First-principles data

A Ga atom (bonded to 4 O; 3.68 Å from the defect) at an O vacancy holding one H (charge -1; as H on metal; the missing O was bonded to 2 In and 1 Zn; nearest metals In at 1.6 Å, In at 1.8 Å, Zn at 2.2 Å, Zn at 2.6 Å and In at 3.4 Å) in amorphous InGaZnO4 with a low mass density of 5.24 g cm⁻³ was studied in DFT (r2SCAN) (remark: not checked against measurements; a learned potential made the glass; metals trap two of the electrons, and in HSE06 such forms are almost never as stable as charge +1; without the cell's charged background, about 0.2 eV higher per unit of positive charge; with the core hole its sign may differ), where its initial-state Ga 1s binding-energy shift (relative to its element's mean in the defect-free film) equals -0.24 eV and its initial-state Ga 1s binding-energy shift (relative to the same atom without the defect) equals 0.00 eV.